Simulation summary

The recoil ejection of ZnBr from the surface of clean amorphous InGaZnO4 after replacing O with 2 Br at 0.9 nm⁻² (kick along the outward normal to the group ZnBr as a whole with ligands that it shared with its neighbours, which has 2 Zn-O, 1 Zn-Br and 1 Br-Zn bonds to the surface and whose Zn lies 1.53 Å below the highest atom, 1.16 nm² cell at 0 K, one trajectory after a recoil of 12.58 eV) was studied in r²SCAN molecular dynamics (remark: a learned potential made the glass), where its force pulling the ZnBr back (at 14.11 fs) equals 1.9 eV/Å, its force pulling the ZnBr back (at 25.51 fs) equals 2.38 eV/Å, its force pulling the ZnBr back (at 39.84 fs) equals 2.61 eV/Å, its force pulling the ZnBr back (at 55.27 fs) equals 2.66 eV/Å, its force pulling the ZnBr back (at 71.54 fs) equals 2.8 eV/Å and its force pulling the ZnBr back (at 88.47 fs) equals 2.57 eV/Å.